Computed values

Within OFR2, Au2 Ge2 Y1 in I4/mmm is found to have a density of states within about 0.2 eV of the Fermi level of 0.250 states/eV per atom. Within r2SCAN, Nb2 Pt1 Si2 in Immm is found to have a density of states within about 0.2 eV of the Fermi level of 0.332 states/eV per atom, a Drude plasma energy (mean over directions) of 3.515 eV and a resistivity times mean free path, ρλ (mean over directions) of 19.80 10⁻¹⁶ Ω m². Gd3 O1 Sc1 in Pm-3m (-1.2% equibiaxial strain in (001)) was studied in r2SCAN (remark: not the ground state), where its density of states within about 0.2 eV of the Fermi level equals 0.891 states/eV per atom, its spin polarisation near the Fermi level equals 11.83 %, its largest spin moment on one atom equals 7.264 μB, its energy relative to the unstrained cell equals 2.263 meV/atom and its mean in-plane stress, positive in tension equals -1.213 GPa. Within LDA, Ag1 Mg4 Ti1 in P4/mmm is found to have a density of states within about 0.2 eV of the Fermi level of 0.647 states/eV per atom. Within HSE06, Mo1 Rh1 in P4/mmm is found to have a density of states within about 0.2 eV of the Fermi level of 0.363 states/eV per atom and a mean Fermi velocity of 9.832 10⁵ m/s. Cu1 O2 Sr1 in Cmcm was studied in LDA+U, where its density of states within about 0.2 eV of the Fermi level equals 0.170 states/eV per atom. Within r2SCAN+rVV10, PdWP2 in P63/mmc (on the lattice of NiWP2) is found to have a density of states within about 0.2 eV of the Fermi level of 0.214 states/eV per atom. La1 Ni2 Ti1 in Amm2 (lattice fixed to that of LaScNi2) was studied in GAM (remark: doubtful: the average over energy may be far from the value at the Fermi level itself, and can even change the other way), where its density of states within about 0.2 eV of the Fermi level equals 1.490 states/eV per atom. Nb1 Ru3 in I4/mmm was studied in optB88-vdW, where its density of states within about 0.2 eV of the Fermi level equals 1.095 states/eV per atom, its mean Fermi velocity equals 4.534 10⁵ m/s and its energy relative to the P63/mmc structure equals 49.16 meV/atom. Au3 Cd1 Zr2 in P4/mmm was studied in r2SCAN-L, where its density of states within about 0.2 eV of the Fermi level equals 0.774 states/eV per atom. Within AM05, PdNi2AgSn2 in Cmmm (+0.8% biaxial strain in the (100) plane) is found to have a density of states within about 0.2 eV of the Fermi level of 0.503 states/eV per atom, an energy relative to the unstrained cell of 1.033 meV/atom and a mean in-plane stress, positive in tension of 1.203 GPa. Mn1 Ni2 in C2/m was studied in r2SCAN+rVV10 (remark: not the ground state), where its density of states within about 0.2 eV of the Fermi level equals 0.498 states/eV per atom, its spin polarisation near the Fermi level equals -38.35 % and its largest spin moment on one atom equals 3.637 μB. Within HSE06, La1 Mg3 in Pm-3m is found to have a density of states within about 0.2 eV of the Fermi level of 0.814 states/eV per atom and a mean Fermi velocity of 5.053 10⁵ m/s. TiPt8 in I4/mmm was studied in HISS, where its density of states within about 0.2 eV of the Fermi level equals 0.692 states/eV per atom. Au2 Nb2 V1 in I4/mmm was studied in PBEsol, where its density of states within about 0.2 eV of the Fermi level equals 0.749 states/eV per atom, its shear modulus (Hill average) equals 48.51 GPa, its Young's modulus (Hill average) equals 134.6 GPa, its elastic constant C11 equals 254.0 GPa, its elastic constant C12 equals 171.3 GPa and its elastic constant C13 equals 169.2 GPa. C1 Si9 in R3m was studied in LDA, where its density of states within about 0.2 eV of the Fermi level equals 0.079 states/eV per atom.